{"formula": "La₂Ge₂Te", "sg": "R3̄m", "xc": "r2SCAN+rVV10", "field gradient Vzz (La) [×10²¹ V/m²]": -1.41, "field gradient's asymmetry (La)": 0.05, "quadrupole coupling size (La) [MHz]": 7.02, "highest NQR line (La) [MHz]": 1.50, "field gradient Vzz (Ge) [×10²¹ V/m²]": -11.2, "field gradient's asymmetry (Ge)": 0.01}
{"formula": "AuSbSe", "sg": "C2/c", "xc": "r2SCAN+rVV10", "field gradient Vzz (Sb) [×10²¹ V/m²]": 19.2, "field gradient's asymmetry (Sb)": 0.66, "quadrupole coupling size (Sb) [MHz]": 253, "highest NQR line (Sb) [MHz]": 70.7, "field gradient Vzz (Se) [×10²¹ V/m²]": 15.6, "field gradient's asymmetry (Se)": 0.91}